Within PBEsol on HSE06 geometries, a Cu_Ge center in diamond-cubic Ge [Fd3̄m] (at the measured lattice, charge -1, spin 1, about C3v symmetry, nucleus: Ge with 1 Cu at 2.31 Å and 3 Ge at 2.45 Å, 2.31 Å from the atom with the most spin) (remark: the ground state is unsure; probably depends on the cell's size; sensitive to the k-mesh) is found to have a net spin on the atom (in its Voronoi cell) of 0.013 electrons. Within DFT-HSE06, Be on Si's site in 3C-SiC [F-43m] (3C polytype, charge 0, spin 1, about C2v symmetry, nucleus: Si with 4 C at 1.87 to 1.90 Å, 1.87 Å from the atom with the most spin, mean of 4 alike) is found to have a net spin on the atom (in its Voronoi cell) of 0.004 electrons, a net s spin on the atom (in its PAW sphere) of -0.003 electrons, a net p spin on the atom (in its PAW sphere) of -0.004 electrons and a net d spin on the atom (in its PAW sphere) of 0.008 electrons. The Sr_Zr–F_O pair in baddeleyite (ZrO₂) (charge 0, spin 1/2, on the O site with 3 Zr at a mean 2.09 Å, about C1 symmetry, nucleus: F with 2 Zr at 2.09 to 2.23 Å and 1 Sr at 2.30 Å, part of the defect, 3.1 Å from the atom with the most spin) was studied in r2SCAN on HSE06 geometries (remark: this charge is never the stable one), where its net spin on the atom (in its Voronoi cell) equals 0.000 electrons. A Co_B center in c-BN (charge -1, spin 3/2, about Td symmetry, nucleus: Co with 4 N at 1.82 Å, part of the defect and with the most spin) was studied in PBEsol on HSE06 geometries, where its net spin on the atom (in its Voronoi cell) equals 2.081 electrons. Vanadium substituting for Si in zinc blende Si₀.₅Ge₀.₅ (an ordered alloy, charge -1, spin 1, about Td symmetry, nucleus: V with 4 Ge at 2.47 Å, part of the defect and with the most spin) was studied in r2SCAN on HSE06 geometries, where its net spin on the atom (in its Voronoi cell) equals 2.195 electrons. The F_O–C_Al pair in alpha-Al₂O₃ (charge +3, spin 1/2, about C1 symmetry, nucleus: Al with 6 O at 1.83 to 2.00 Å, 1.88 Å from the atom with the most spin) was studied in PBEsol on HSE06 geometries, where its net spin on the atom (in its Voronoi cell) equals -0.005 electrons. The V_N–Hf_Si pair in beta-Si₃N₄ [P6₃/m] (charge 0, spin 1/2, on the N site with 3 Si at a mean 1.73 Å, about Cs symmetry, nucleus: Si with 3 N at 1.75 Å, 2.76 Å from the atom with the most spin) was studied in DD-PBE0 on HSE06 geometries, where its net spin on the atom (in its Voronoi cell) equals 0.207 electrons. Within DFT-HSE06, the Se_Si–Se_Si pair in Si-I (charge +1, spin 1/2, about D3d symmetry, nucleus: Si with 4 Si at 2.35 to 2.36 Å, 5.86 Å from the atom with the most spin, mean of 12 alike) (remark: probably depends on the cell's size; sensitive to the k-mesh) is found to have a net spin on the atom (in its Voronoi cell) of 0.006 electrons, a net s spin on the atom (in its PAW sphere) of 0.001 electrons and a net p spin on the atom (in its PAW sphere) of 0.001 electrons. The Ti_Hf–Al_Si pair in zircon-type HfSiO₄ (charge +1, spin 1, about C1 symmetry, nucleus: Si with 4 O at 1.60 to 1.65 Å, 3.47 Å from the atom with the most spin) was studied in DD-PBE0 on HSE06 geometries, where its net spin on the atom (in its Voronoi cell) equals -0.004 electrons. Within r2SCAN on HSE06 geometries, the F_O–Al_Zr pair in ordered Hf₀.₅Zr₀.₅O₂ [Pc] (polar orthorhombic phase, Hf and Zr in alternate (001) planes, charge -1, spin 1/2, on the O site with 1 Hf and 2 Zr at a mean 2.11 Å, about C1 symmetry, nucleus: Hf with 7 O at 2.06 to 2.28 Å, 3.57 Å from the atom with the most spin) is found to have a net spin on the atom (in its Voronoi cell) of 0.004 electrons. Within r2SCAN on HSE06 geometries, the Zn_Sn–Sb_Sn pair in rutile SnO₂ [P4₂/mnm] (charge 0, spin 1/2, about Cs symmetry, nucleus: Sn with 6 O at 1.99 to 2.16 Å, 2.16 Å from the atom with the most spin) is found to have a net spin on the atom (in its Voronoi cell) of -0.007 electrons. The Y_Hf–C_O pair in monoclinic HfO₂ (charge 0, spin 1/2, on the O site with 3 Hf at a mean 2.08 Å, about C1 symmetry, nucleus: Hf with 7 O at 2.05 to 2.22 Å, 3.09 Å from the atom with the most spin) was studied in DFT-HSE06, where its net spin on the atom (in its Voronoi cell) equals 0.007 electrons and its net d spin on the atom (in its PAW sphere) equals 0.005 electrons.